DFT results

Formula & System & Theory & Theoretical band gap [eV] \\
\hline
pyrochlore Ti$_2$Lu$_2$O$_7$ & biaxially strained by -0.5% in the (001) plane & DD-RSH-CAM+SOC & 5.5 \\